Computed values

[HSE06 + spin-orbit coupling] Ga0.875In0.125N/Al0.75In0.25N heterojunction, (10−10) orientation, at the in-plane lattice constant of GaN (remark: the electron barrier from the first layer into the second missed its lab check): E_c(second layer) - E_c(first layer) = 0.311 eV